DFT results

monoclinic KTlPdClBr3 (Pm, no. 6); HSE06; average distance d_avg from Tl to the 8 nearest atoms: 3.452 Å; average distance d_avg from K to the 8 nearest atoms: 3.416 Å